Simulation summary

Zr(NMe2)4 adsorbed on bare wurtzite ZnO(10-10) (coverage 0.54 per nm², intact) was studied in r2SCAN+rVV10 (remark: not checked against measurements), where its E_ads (negative for stable adsorption) equals -4.18 eV.
RuO4 adsorbed on Ru/Si-terminated CsCl-type RuSi(110) precovered with 16.5 Ru per nm² (0.97 nm² cell) was studied in optB88-vdW//rev-vdW-DF2 (remark: the same calculation in rev-vdW-DF2 missed its lab check on clean surfaces; the surface itself rearranges; it may split as it lands), where its adsorption energy (negative values indicate binding) equals -6.98 eV and its weakening of adsorption relative to the clean surface (positive if weaker) equals -1.73 eV.
Within r2SCAN+rVV10//rev-vdW-DF2, H₂O on Ni-terminated δ-Ni₂Si(100) (b < a < c setting) with 15.3 Si nm⁻² preadsorbed (1.05 nm² cell) (remark: the same calculation in rev-vdW-DF2 missed its lab check on clean surfaces) is found to have an adsorption energy (negative values indicate binding) of -0.56 eV and a weakening of adsorption relative to the clean surface (positive if weaker) of 0.25 eV.
Within rev-vdW-DF2, HF adsorbed on Si-terminated tetragonal WSi2(112) precovered with 16.9 F per nm² (1.24 nm² cell) (remark: this method missed its lab check on clean surfaces; the surface itself rearranges; the layer has a lower arrangement that the search missed; may include a further rebuilding of the surface) is found to have an adsorption energy (negative values indicate binding) of -0.22 eV and a weakening of adsorption relative to the clean surface (positive if weaker) of 0.04 eV.